Relaxed structures from a DFT study of these cases:
- an O vacancy with added 2 H near the interface of amorphous ZrO2 on amorphous SiO2
- an O vacancy near the interface of amorphous ZrO2 on amorphous SiO2

They can include metastable forms and reference structures, such as a clean host or a free molecule. Learned potentials proposed many of the starting structures, and made any amorphous part.

A periodic cell (H2O149Si35Zr40, charge +4), relaxed in r2SCAN:
226
Lattice="11 0 0 0 11 0 0 0 24.5741" pbc="T T T"
Si 8.012 2.401 0.216
O 7.108 3.788 0.216
Zr 3.275 10.778 0.25
O 0.757 8.685 0.408
O 1.25 3.294 0.562
Zr 4.361 7.589 0.921
O 7.048 1.301 0.993
O 9.345 2.842 1.075
Zr 10.719 4.721 1.098
O 8.851 5.895 1.225
O 6.285 7.997 1.22
Zr 10.793 10.303 1.21
O 1.599 0.281 1.359
O 9.055 8.738 1.353
Zr 7.28 10.086 1.473
O 3.975 0.864 1.924
O 9.103 0.173 2.003
O 3.312 9.189 2.01
Zr 2.277 2.179 2.096
O 0.64 6.01 2.353
O 4.21 3.336 2.52
O 3.518 6.65 2.566
Zr 5.71 1.94 2.707
Zr 7.85 4.999 2.735
O 0.233 9.114 2.94
O 5.85 10.777 2.956
O 0.302 1.722 3.051
Zr 9.309 1.949 3.099
O 7.44 3.034 3.053
O 9.781 4.26 3.18
Zr 1.751 7.719 3.255
O 7.585 9.108 3.292
Zr 9.4 8.254 3.386
O 1.767 3.707 3.475
Zr 3.716 10.466 3.564
Zr 3.879 4.98 3.745
O 5.994 5.268 3.72
O 2.695 1.14 4.106
O 8.263 6.483 4.11
O 8.217 0.623 4.37
Zr 0.292 5.149 4.384
O 10.924 7.223 4.552
O 2.726 8.816 4.639
O 5.475 1.712 4.689
O 2.174 6.046 4.728
Zr 6.745 10.087 4.845
Zr 1.151 2.122 5.012
O 9.978 2.422 5.233
O 9.251 9.13 5.308
O 4.741 10.183 5.263
O 3.743 3.826 5.497
Zr 6.646 6.219 5.51
O 6.177 8.164 5.469
O 0.298 0.245 5.612
O 4.535 6.242 5.689
O 1.097 3.977 5.941
Zr 9.241 0.42 6.071
O 10.069 5.481 6.141
Zr 4.194 8.354 6.229
Zr 4.39 2.054 6.29
Zr 9.911 7.532 6.426
O 7.586 4.718 6.707
Zr 2.713 5.217 6.709
O 7.373 10.648 6.736
O 2.311 1.575 6.817
Zr 9.392 3.63 6.842
O 8.406 1.903 7.223
O 8.072 7.163 7.173
Zr 1.058 10.311 7.184
O 0.536 8.272 7.424
O 2.928 9.744 7.381
O 4.894 0.477 7.554
O 3.155 7.045 7.641
O 5.781 2.775 7.679
O 9.986 10.467 7.833
O 5.16 8.672 8.046
Zr 6.798 0.934 8.204
O 0.064 3.107 8.216
O 3.259 3.796 8.16
O 1.109 5.654 8.239
O 5.58 5.695 8.438
Zr 7.689 5.738 8.618
Zr 1.861 2.292 8.732
O 8.958 4.098 8.883
O 1.134 0.341 8.952
Zr 1.716 7.476 9.098
Zr 4.014 10.447 9.054
Zr 5.077 3.822 9.317
Zr 10.883 4.754 9.525
O 9.552 6.49 9.527
Zr 4.813 7.356 9.453
O 6.08 10.447 9.643
O 8.35 0.965 9.676
O 3.523 1.481 9.651
O 3.174 8.692 9.803
Zr 10.152 10.826 9.786
O 6.992 7.303 10.14
O 0.373 8.909 10.07
O 6.895 4.514 10.235
O 3.309 6.148 10.183
O 6.037 2.155 10.269
Zr 8.001 2.81 10.625
O 1.31 3.63 10.58
O 8.97 9.314 10.762
O 0.817 6.34 10.866
H 6.878 6.718 10.907
O 10.535 1.402 10.957
Zr 10.185 7.661 10.97
Zr 6.994 9.531 11.11
O 4.016 3.78 11.171
O 5.175 8.359 11.405
O 3.983 10.675 11.42
O 9.73 4.117 11.457
Zr 4.234 1.769 11.638
Zr 2.575 5.133 11.738
Zr 0.222 2.678 12.242
H 9.423 4.57 12.258
Si 4.182 9.322 12.28
O 7.287 10.94 12.372
O 2.326 1.97 12.502
O 7.975 2.437 12.563
O 2.869 8.649 12.939
O 5.497 1.706 13.129
O 9.864 7.198 13.076
Si 7.054 1.285 13.259
O 1.032 4.381 13.335
O 3.509 5.946 13.284
O 7.364 8.202 13.27
O 5.151 9.704 13.56
Si 1.908 1.413 14.011
O 0.327 1.716 13.963
Si 8.445 7.266 14.031
O 2.213 10.86 14.015
Si 2.252 9.303 14.304
O 7.84 5.833 14.373
Si 6.133 8.714 14.359
O 0.729 8.757 14.387
O 9.711 4.127 14.489
Si 10.758 7.538 14.587
Si 4.362 6.04 14.655
O 5.404 7.323 14.671
O 7.499 0.999 14.772
Si 0.287 4.583 14.794
O 5.128 4.617 14.82
O 0.441 6.195 15.043
O 2.784 2.219 15.063
O 9.32 7.891 15.261
Si 8.44 4.67 15.396
O 7.027 9.489 15.448
O 3.095 9.061 15.638
O 7.236 3.739 15.93
Si 7.715 10.923 15.947
O 3.497 6.235 16.016
O 0.735 3.868 16.142
Si 5.612 3.849 16.179
O 4.96 2.378 16.412
O 9.278 10.942 16.378
Si 3.408 1.929 16.541
O 9.184 5.339 16.643
O 3.06 0.396 16.874
O 0.346 1.403 17.093
Si 3.375 9.832 17.058
O 6.964 0.324 17.303
Si 0.949 2.887 17.429
O 5.082 4.732 17.446
O 4.911 9.825 17.446
Si 4.192 6.106 17.491
O 2.56 2.811 17.603
Si 10.008 0.659 17.657
O 5.265 7.28 17.768
Si 8.973 5.708 18.208
O 2.535 9.028 18.156
O 7.627 6.522 18.344
Si 6.162 10.34 18.29
O 9.168 1.839 18.419
O 3.053 6.382 18.608
O 10.228 6.602 18.655
O 6.988 9.01 18.702
O 0.228 3.405 18.785
Si 6.47 7.485 18.828
O 10.288 10.54 18.788
O 8.794 4.362 19.06
Si 9.719 3.077 19.326
Si 2.655 7.84 19.26
O 5.851 0.17 19.63
O 1.218 7.728 19.913
Si 10.7 7.269 20.044
O 6.029 7.112 20.346
Si 9.806 10.187 20.3
O 3.725 8.306 20.399
O 9.826 8.578 20.444
O 8.314 10.725 20.625
Si 6.89 0.467 20.831
O 9.617 2.781 20.927
O 7.116 2.053 20.974
O 10.568 6.146 21.219
Si 4.796 7.509 21.323
O 10.846 10.911 21.326
Si 8.268 2.789 21.832
O 4.029 6.216 21.917
O 7.771 4.271 22.246
O 6.176 10.963 22.191
O 5.406 8.453 22.522
O 1.168 7.504 22.698
Si 0.425 0.357 22.753
O 1.014 1.885 22.768
Si 10.803 6.579 22.759
O 2.612 4.106 22.971
O 5.208 4.16 23.025
Si 3.896 5.117 23.106
O 1.723 10.306 23.1
O 9.555 7.47 23.237
Si 6.078 9.754 23.219
O 8.424 2.012 23.273
Si 6.699 4.625 23.41
Si 1.634 8.693 23.649
Si 1.986 2.804 23.696
O 6.78 6.179 23.747
O 10.944 5.376 23.843
O 7.508 9.43 23.94
O 10.433 0.088 23.978
O 3.199 8.67 24.086
O 3.097 1.795 24.337
O 3.897 5.931 24.508
Zr 8.104 7.453 24.507
O 5.265 10.246 24.568

A periodic cell (H2O149Si35Zr40, charge +4), relaxed in r2SCAN:
226
Lattice="11 0 0 0 11 0 0 0 24.5741" pbc="T T T"
Si 8.03 2.339 0.223
O 7.108 3.725 0.256
Zr 3.243 10.72 0.258
O 0.744 8.64 0.407
O 1.256 3.249 0.558
Zr 4.362 7.55 0.898
O 7.045 1.227 0.958
O 9.361 2.773 1.08
Zr 10.717 4.686 1.079
O 8.861 5.8 1.155
O 6.283 7.987 1.236
Zr 10.767 10.248 1.211
O 1.561 0.25 1.38
O 9.044 8.677 1.37
Zr 7.27 10.027 1.478
O 3.927 0.816 1.944
O 9.098 0.137 2.034
O 3.305 9.152 1.998
Zr 2.247 2.148 2.098
O 0.602 5.992 2.349
O 4.188 3.286 2.463
O 3.495 6.608 2.525
Zr 5.702 1.888 2.606
Zr 7.845 4.921 2.665
O 0.235 9.075 2.95
O 5.842 10.719 2.925
O 7.438 2.959 3.009
O 0.307 1.684 3.122
Zr 9.303 1.902 3.143
O 9.781 4.195 3.17
Zr 1.766 7.687 3.246
O 7.617 9.127 3.328
O 1.766 3.687 3.443
Zr 9.405 8.234 3.436
O 5.957 5.29 3.545
Zr 3.716 10.422 3.569
Zr 3.864 4.919 3.686
O 8.277 6.463 3.975
O 2.765 1.144 4.238
Zr 0.274 5.111 4.359
O 8.281 0.589 4.456
O 5.559 1.649 4.58
O 10.945 7.19 4.593
O 2.76 8.788 4.617
O 2.181 6.016 4.679
Zr 6.762 10.11 4.861
Zr 1.107 2.108 5.051
O 9.91 2.434 5.332
Zr 6.628 6.19 5.348
O 4.74 10.224 5.283
O 9.229 9.018 5.41
O 3.745 3.771 5.462
O 6.211 8.19 5.474
O 0.239 0.23 5.626
O 4.569 6.204 5.663
O 1.131 3.965 5.912
Zr 4.305 1.883 6.059
O 7.401 4.457 6.055
O 10.076 5.406 6.103
Zr 9.22 0.501 6.228
Zr 4.25 8.341 6.269
Zr 9.96 7.454 6.455
Zr 2.7 5.224 6.628
O 2.223 1.541 6.847
Zr 9.048 3.744 6.752
O 7.365 10.701 6.773
O 8.094 6.862 7.184
Zr 1.09 10.34 7.183
O 0.519 8.32 7.44
O 2.92 9.684 7.382
O 4.773 0.476 7.523
O 8.431 1.917 7.53
O 5.602 2.755 7.487
O 3.151 7.03 7.561
O 5.205 8.617 8.042
O 10.118 10.582 7.956
Zr 6.64 0.974 8.223
O 3.155 3.865 8.17
O 1.092 5.728 8.176
O 0.061 3.114 8.309
Zr 1.827 2.334 8.752
O 8.853 4.297 8.808
O 5.743 5.603 8.858
Zr 7.74 6.115 9.015
O 1.439 0.287 9.058
Zr 1.806 7.499 9.066
Zr 3.835 10.573 9.086
Zr 4.949 3.738 9.15
Zr 10.904 4.794 9.465
O 9.692 6.635 9.628
Zr 4.947 7.51 9.627
O 3.692 1.724 9.694
O 5.84 10.664 9.661
O 8.265 0.485 9.825
O 3.254 8.742 9.825
O 6.457 2.471 9.885
Zr 10.317 10.755 9.906
O 7.083 7.74 9.982
O 0.529 8.935 10.121
O 3.381 6.234 10.172
Zr 8.384 2.581 10.436
O 1.359 3.683 10.598
O 10.443 1.583 10.774
Zr 7.179 9.722 10.849
O 0.942 6.351 10.868
O 7.568 4.84 10.957
O 9.22 9.359 11.016
Zr 10.375 7.691 11.133
O 4.142 3.856 11.174
O 9.831 4.162 11.32
O 5.289 8.615 11.438
H 8.927 4.647 11.473
O 3.848 10.815 11.489
Zr 4.1 1.866 11.746
H 6.917 4.909 11.665
Zr 2.639 5.208 11.693
Zr 0.157 2.83 12.259
Si 4.237 9.481 12.328
O 8.151 2.26 12.363
O 7.196 10.83 12.424
O 2.233 2.007 12.541
O 2.925 8.716 12.915
O 5.612 1.844 12.972
O 9.858 7.119 13.142
Si 7.118 1.264 13.164
O 3.508 6.005 13.279
O 7.371 8.208 13.317
O 1.012 4.387 13.386
O 5.102 9.824 13.679
O 0.191 1.732 13.907
Si 1.762 1.403 14.032
O 2.049 10.853 14.012
Si 8.417 7.254 14.068
O 0.731 8.665 14.281
Si 6.151 8.787 14.338
Si 2.227 9.294 14.269
O 7.805 5.827 14.428
O 9.69 4.1 14.527
Si 10.736 7.494 14.625
O 7.515 1.071 14.71
Si 4.364 6.113 14.652
O 5.379 7.406 14.67
Si 0.252 4.576 14.845
O 5.123 4.678 14.802
O 2.671 2.189 15.072
O 0.425 6.174 15.134
O 9.312 7.879 15.3
Si 8.414 4.652 15.417
O 7.048 9.557 15.437
O 3.015 9.077 15.637
O 7.199 3.724 15.932
Si 7.707 10.996 15.905
O 3.491 6.273 16.015
Si 5.577 3.87 16.149
O 0.71 3.846 16.18
O 4.899 2.402 16.332
O 9.265 0.006 16.36
Si 3.363 1.931 16.531
O 9.162 5.295 16.674
O 3.048 0.4 16.887
Si 3.366 9.834 17.045
O 0.347 1.395 17.132
O 6.94 0.387 17.262
O 5.051 4.733 17.432
O 4.918 9.83 17.377
Si 0.939 2.882 17.471
Si 4.179 6.117 17.489
O 2.552 2.813 17.62
Si 9.987 0.67 17.666
O 5.254 7.284 17.78
Si 8.96 5.701 18.225
O 2.567 9.036 18.178
Si 6.16 10.362 18.229
O 9.156 1.85 18.436
O 7.622 6.529 18.354
O 3.042 6.382 18.612
O 10.225 6.596 18.644
O 6.994 9.034 18.643
O 0.223 3.4 18.828
Si 6.473 7.512 18.816
O 10.247 10.527 18.779
O 8.787 4.372 19.108
Si 2.652 7.838 19.271
Si 9.707 3.08 19.353
O 5.842 0.164 19.59
O 1.202 7.742 19.904
Si 10.691 7.259 20.034
O 6.045 7.162 20.344
Si 9.78 10.166 20.294
O 3.702 8.274 20.439
O 9.803 8.557 20.441
O 8.291 10.704 20.625
Si 6.861 0.436 20.815
O 9.595 2.759 20.948
O 7.085 2.021 20.995
O 10.566 6.121 21.197
Si 4.798 7.476 21.329
O 10.823 10.882 21.324
Si 8.244 2.755 21.845
O 4.071 6.142 21.89
O 6.137 10.896 22.157
O 7.753 4.234 22.284
O 5.388 8.387 22.566
Si 10.799 6.53 22.742
O 1.155 7.468 22.686
Si 0.401 0.317 22.753
O 0.996 1.842 22.773
O 2.613 4.05 22.958
O 5.2 4.096 23.073
Si 3.895 5.065 23.096
O 1.7 10.266 23.103
O 9.542 7.406 23.233
Si 6.06 9.714 23.218
O 8.421 1.967 23.275
Si 6.686 4.574 23.455
Si 1.615 8.65 23.644
Si 1.985 2.752 23.689
O 10.964 5.324 23.818
O 6.747 6.125 23.813
O 7.494 9.393 23.936
O 10.412 0.04 23.981
O 3.179 8.63 24.082
O 3.086 1.735 24.334
O 3.868 5.903 24.482
Zr 8.1 7.413 24.509
O 5.236 10.218 24.557

A periodic cell (H2O149Si35Zr40, charge +4), relaxed in r2SCAN:
226
Lattice="11 0 0 0 11 0 0 0 24.5741" pbc="T T T"
O 5.25 10.179 0
Si 8.04 2.354 0.22
O 7.107 3.73 0.243
Zr 3.259 10.729 0.241
O 0.76 8.648 0.409
O 1.266 3.246 0.558
O 7.058 1.234 0.945
Zr 4.386 7.575 0.883
O 9.367 2.792 1.083
Zr 10.735 4.679 1.092
O 8.874 5.802 1.175
O 6.311 7.99 1.244
Zr 10.785 10.258 1.218
O 1.585 0.252 1.367
O 9.065 8.69 1.365
Zr 7.289 10.037 1.469
O 3.964 0.82 1.911
O 9.111 0.148 2.032
O 3.323 9.162 1.984
Zr 2.276 2.142 2.093
O 0.632 5.986 2.353
O 4.207 3.294 2.45
O 3.516 6.631 2.507
Zr 5.722 1.899 2.602
Zr 7.872 4.926 2.692
O 5.874 10.74 2.915
O 7.454 2.959 3.006
O 0.254 9.078 2.951
O 0.318 1.687 3.109
Zr 9.324 1.905 3.143
O 9.809 4.198 3.193
Zr 1.788 7.692 3.233
O 7.646 9.143 3.324
O 1.786 3.685 3.445
Zr 9.424 8.234 3.426
O 5.975 5.319 3.522
Zr 3.737 10.437 3.552
Zr 3.892 4.943 3.658
O 8.3 6.482 3.987
O 2.754 1.142 4.151
Zr 0.333 5.1 4.371
O 8.319 0.599 4.473
O 5.571 1.651 4.585
O 10.964 7.175 4.589
O 2.769 8.801 4.603
O 2.219 6.024 4.675
Zr 6.788 10.127 4.849
Zr 1.158 2.105 5.036
O 4.77 10.208 5.249
O 9.941 2.427 5.338
Zr 6.646 6.209 5.345
O 3.829 3.821 5.434
O 9.276 9.016 5.401
O 6.254 8.205 5.466
O 0.28 0.248 5.646
O 4.59 6.244 5.638
O 1.212 3.954 5.927
O 7.426 4.41 5.905
Zr 4.418 1.992 6.125
O 10.125 5.377 6.124
Zr 9.259 0.496 6.247
Zr 4.273 8.356 6.228
Zr 9.984 7.44 6.43
Zr 2.785 5.231 6.646
Zr 9.039 3.733 6.683
O 2.339 1.581 6.785
O 7.415 10.694 6.761
O 8.099 6.819 7.121
Zr 1.106 10.286 7.166
O 2.952 9.702 7.324
O 0.564 8.259 7.426
O 4.822 0.49 7.508
O 5.758 2.768 7.532
O 8.511 1.905 7.632
O 3.207 7.047 7.577
O 10.123 10.477 7.921
O 5.221 8.68 7.999
O 3.334 3.855 8.148
O 1.188 5.66 8.19
Zr 6.68 0.895 8.255
O 0.081 3.06 8.347
O 5.727 5.689 8.635
Zr 1.926 2.361 8.656
O 8.842 4.278 8.726
O 1.448 0.295 8.985
Zr 7.735 6.12 8.967
Zr 3.839 10.564 9.042
Zr 1.821 7.452 9.063
Zr 5.154 3.789 9.211
Zr 10.903 4.758 9.454
Zr 4.954 7.53 9.545
O 9.695 6.603 9.592
O 3.702 1.683 9.664
O 5.826 10.6 9.671
O 8.264 0.331 9.767
O 3.249 8.738 9.786
O 6.502 2.306 9.929
Zr 10.293 10.671 9.874
O 7.088 7.723 9.952
O 0.529 8.875 10.113
Zr 8.485 2.663 10.229
O 3.427 6.234 10.172
O 1.461 3.656 10.528
O 7.196 4.621 10.57
O 10.343 1.477 10.759
O 0.951 6.294 10.855
Zr 7.194 9.7 10.853
O 9.224 9.282 11.037
O 4.202 3.837 11.147
Zr 10.379 7.625 11.128
O 9.84 3.976 11.154
O 5.289 8.581 11.418
H 6.869 4.776 11.463
O 3.843 10.789 11.466
Zr 2.678 5.187 11.649
Zr 4.114 1.831 11.69
Zr 0.243 2.798 12.063
Si 4.243 9.458 12.296
O 7.26 10.907 12.381
O 2.273 1.972 12.5
O 8.1 2.369 12.49
O 2.941 8.706 12.916
O 5.567 1.829 13.007
H 8.51 3.01 13.103
O 9.823 7.103 13.145
Si 7.046 1.243 13.221
O 0.898 4.356 13.311
O 3.455 5.988 13.275
O 7.36 8.242 13.329
O 5.124 9.845 13.632
O 0.16 1.747 13.778
Si 1.714 1.387 13.973
O 1.949 10.824 13.982
Si 8.403 7.288 14.086
O 0.77 8.569 14.291
Si 6.117 8.787 14.337
Si 2.223 9.283 14.259
O 9.53 4.069 14.492
O 7.746 5.891 14.492
Si 4.311 6.121 14.643
O 5.324 7.415 14.634
Si 10.727 7.444 14.623
O 7.466 1.057 14.752
Si 0.135 4.496 14.761
O 5.074 4.691 14.804
O 2.615 2.156 15.032
O 0.334 6.08 15.115
O 9.323 7.9 15.303
Si 8.337 4.691 15.455
O 6.988 9.543 15.469
O 3.036 9.117 15.621
Si 7.656 10.973 15.947
O 7.13 3.749 15.957
O 3.441 6.297 16.004
O 0.579 3.736 16.083
Si 5.505 3.883 16.157
O 4.836 2.412 16.314
O 9.213 10.974 16.389
Si 3.298 1.939 16.498
O 9.147 5.281 16.693
O 3.001 0.416 16.895
Si 3.323 9.854 17.053
O 0.305 1.346 17.152
O 6.886 0.389 17.292
Si 0.862 2.859 17.421
O 4.974 4.738 17.437
O 4.859 9.847 17.446
Si 4.127 6.136 17.48
O 2.476 2.844 17.558
Si 9.942 0.64 17.691
O 5.223 7.29 17.751
Si 8.925 5.7 18.241
O 2.497 9.042 18.158
O 7.589 6.537 18.325
Si 6.115 10.37 18.275
O 9.112 1.833 18.445
O 2.998 6.406 18.606
O 10.186 6.591 18.672
O 6.955 9.037 18.658
O 0.158 3.418 18.767
Si 6.435 7.511 18.799
O 10.198 10.501 18.805
O 8.728 4.367 19.113
Si 9.664 3.08 19.339
Si 2.608 7.86 19.268
O 5.818 0.172 19.637
O 1.166 7.759 19.915
Si 10.663 7.256 20.059
O 6.002 7.141 20.318
Si 9.749 10.154 20.327
O 3.677 8.295 20.421
O 9.767 8.545 20.479
O 8.264 10.697 20.663
Si 6.846 0.452 20.851
O 9.594 2.768 20.937
O 7.086 2.036 21.008
O 10.564 6.111 21.215
Si 4.77 7.488 21.313
O 10.805 10.88 21.335
Si 8.252 2.771 21.848
O 4.038 6.164 21.886
O 6.124 10.93 22.202
O 7.76 4.251 22.281
O 5.39 8.403 22.531
O 1.163 7.463 22.693
Si 0.4 0.322 22.757
O 0.996 1.847 22.769
Si 10.808 6.525 22.758
O 2.613 4.061 22.959
O 5.201 4.122 23.053
Si 3.89 5.083 23.093
O 1.699 10.268 23.093
O 9.556 7.405 23.249
Si 6.068 9.709 23.22
O 8.445 1.984 23.274
Si 6.687 4.588 23.45
Si 1.622 8.655 23.641
Si 1.988 2.757 23.684
O 10.974 5.319 23.831
O 6.753 6.139 23.811
O 7.506 9.383 23.923
O 10.418 0.049 23.991
O 3.189 8.64 24.064
O 3.097 1.739 24.312
O 3.878 5.92 24.479
Zr 8.113 7.41 24.523

A periodic cell (H2O149Si35Zr40, charge +3, net moment 1 μB), relaxed in r2SCAN:
226
Lattice="11 0 0 0 11 0 0 0 24.5741" pbc="T T T"
Si 8.04 2.342 0.246
O 7.105 3.722 0.271
Zr 3.25 10.717 0.273
O 0.753 8.631 0.435
O 1.264 3.246 0.57
Zr 4.363 7.548 0.931
O 7.054 1.224 0.962
O 9.362 2.785 1.108
Zr 10.727 4.68 1.121
O 8.873 5.769 1.145
Zr 10.769 10.235 1.25
O 6.285 7.996 1.271
O 1.561 0.242 1.401
O 9.047 8.666 1.423
Zr 7.284 10.027 1.514
O 3.925 0.82 1.947
O 3.326 9.156 1.996
O 9.104 0.143 2.055
Zr 2.242 2.15 2.129
O 0.577 6 2.399
O 4.174 3.28 2.478
O 3.471 6.609 2.541
Zr 5.694 1.891 2.615
Zr 7.84 4.907 2.655
O 5.836 10.723 2.921
O 7.435 2.947 3.017
O 0.239 9.065 2.991
O 0.298 1.691 3.132
Zr 9.3 1.903 3.184
O 9.773 4.194 3.207
Zr 1.748 7.66 3.286
O 1.751 3.702 3.45
O 7.643 9.172 3.383
O 5.945 5.29 3.491
Zr 9.415 8.253 3.542
Zr 3.694 10.428 3.572
Zr 3.849 4.915 3.712
O 8.271 6.474 3.927
O 2.745 1.156 4.219
Zr 0.248 5.114 4.426
O 8.29 0.59 4.492
O 5.564 1.643 4.584
O 2.753 8.793 4.62
O 2.171 6.012 4.713
O 10.937 7.176 4.681
Zr 6.722 10.163 4.874
Zr 1.093 2.112 5.074
Zr 6.618 6.228 5.292
O 4.703 10.271 5.284
O 9.887 2.435 5.361
O 6.143 8.226 5.395
O 3.732 3.757 5.46
O 9.282 9.015 5.505
O 0.224 0.235 5.614
O 4.568 6.191 5.638
O 1.117 3.959 5.933
O 7.373 4.466 5.997
Zr 4.292 1.875 6.07
O 10.04 5.396 6.201
Zr 9.228 0.467 6.272
Zr 4.23 8.347 6.268
Zr 9.984 7.436 6.606
Zr 2.719 5.218 6.677
O 2.209 1.536 6.83
Zr 8.973 3.722 6.766
O 7.348 10.706 6.785
O 7.941 6.93 6.99
Zr 1.125 10.323 7.143
O 2.962 9.715 7.298
O 0.655 8.305 7.412
O 4.762 0.486 7.52
O 5.619 2.743 7.476
O 8.45 1.892 7.607
O 3.279 6.99 7.66
O 10.152 10.499 7.942
O 5.201 8.693 8.016
O 1.194 5.644 8.137
Zr 6.609 0.969 8.236
O 3.177 3.801 8.158
O 10.954 3.024 8.351
Zr 1.779 2.328 8.767
O 8.715 4.355 8.81
Zr 7.769 6.25 8.823
O 1.507 0.224 9.025
O 5.8 5.554 8.96
O 9.807 6.828 8.985
Zr 1.749 7.416 9.115
Zr 3.794 10.56 9.065
Zr 4.966 3.697 9.171
Zr 10.829 4.813 9.436
Zr 4.879 7.483 9.535
O 3.699 1.711 9.688
O 5.788 10.744 9.702
O 8.272 0.36 9.78
O 7.009 7.798 9.824
O 3.194 8.73 9.768
O 6.567 2.547 9.869
Zr 10.345 10.543 9.912
O 3.343 6.221 10.215
O 0.471 8.778 10.185
Zr 8.551 2.391 10.303
O 1.378 3.61 10.553
O 10.529 1.358 10.78
O 0.861 6.22 10.79
Zr 7.138 9.697 10.797
O 9.125 9.213 10.915
Zr 10.158 7.434 11.018
O 4.139 3.821 11.178
O 9.768 3.919 11.159
O 8.257 5.892 11.224
H 8.755 5.014 11.422
O 5.23 8.554 11.381
O 3.79 10.767 11.476
Zr 4.1 1.814 11.731
Zr 2.604 5.136 11.682
H 7.504 6.01 11.821
Zr 0.143 2.769 12.159
O 8.178 2.155 12.25
Si 4.199 9.428 12.292
O 7.231 10.737 12.424
O 2.256 1.998 12.54
O 5.642 1.774 12.919
O 2.901 8.684 12.939
Si 7.154 1.202 13.096
O 9.883 7.159 13.163
O 0.952 4.362 13.319
O 3.449 5.956 13.285
O 7.37 8.168 13.315
O 5.097 9.786 13.62
O 0.182 1.73 13.875
Si 1.748 1.405 14.015
O 2.059 10.855 14.023
Si 8.447 7.272 14.094
Si 6.134 8.759 14.303
Si 2.245 9.3 14.297
O 7.807 5.848 14.443
O 0.761 8.681 14.428
O 9.645 4.089 14.518
Si 4.327 6.094 14.634
O 5.35 7.382 14.628
Si 10.759 7.493 14.634
O 7.538 1.047 14.663
Si 0.218 4.546 14.786
O 5.098 4.666 14.801
O 2.65 2.185 15.072
O 0.416 6.138 15.101
O 9.334 7.877 15.331
Si 8.398 4.655 15.421
O 7.011 9.541 15.417
O 3.086 9.105 15.643
O 7.179 3.728 15.933
Si 7.685 10.984 15.872
O 3.481 6.277 16.014
O 0.678 3.819 16.129
Si 5.559 3.87 16.148
O 4.874 2.408 16.347
O 9.232 10.975 16.378
Si 3.335 1.939 16.53
O 9.147 5.286 16.686
O 3.03 0.412 16.915
O 0.312 1.388 17.124
Si 3.357 9.848 17.068
O 6.903 0.394 17.219
Si 0.9 2.882 17.435
O 5.049 4.743 17.432
Si 4.188 6.132 17.478
O 4.89 9.843 17.466
O 2.512 2.825 17.609
Si 9.964 0.653 17.67
O 5.273 7.296 17.751
Si 8.948 5.691 18.235
O 2.53 9.035 18.176
Si 6.168 10.388 18.24
O 7.632 6.551 18.372
O 9.13 1.826 18.453
O 3.064 6.397 18.615
O 7.004 9.055 18.643
O 10.225 6.56 18.675
O 0.18 3.412 18.788
Si 6.473 7.533 18.807
O 10.254 10.523 18.792
O 8.744 4.357 19.109
Si 9.681 3.074 19.347
Si 2.646 7.843 19.274
O 5.887 0.202 19.6
O 1.205 7.709 19.918
Si 10.691 7.238 20.058
O 6.026 7.177 20.328
Si 9.798 10.159 20.309
O 3.691 8.291 20.443
O 9.814 8.548 20.45
O 8.315 10.706 20.648
Si 6.891 0.448 20.838
O 7.109 2.033 21.027
O 9.606 2.774 20.95
O 10.562 6.114 21.233
Si 4.791 7.49 21.331
O 10.841 10.87 21.345
Si 8.268 2.773 21.869
O 4.067 6.156 21.9
O 6.164 10.897 22.172
O 7.771 4.25 22.31
O 5.398 8.399 22.558
O 1.153 7.472 22.705
Si 0.406 0.307 22.782
O 0.991 1.837 22.794
Si 10.801 6.528 22.778
O 2.624 4.046 22.968
O 5.212 4.114 23.072
Si 3.899 5.074 23.107
O 1.707 10.259 23.127
Si 6.074 9.714 23.233
O 8.454 1.986 23.297
O 9.544 7.406 23.263
Si 6.695 4.587 23.477
Si 1.99 2.748 23.704
Si 1.622 8.644 23.671
O 6.752 6.135 23.846
O 10.984 5.329 23.855
O 10.417 0.02 24.006
O 7.501 9.385 23.961
O 3.189 8.617 24.095
O 3.092 1.724 24.327
O 3.871 5.903 24.496
Zr 8.116 7.415 24.558
O 5.237 10.222 24.556
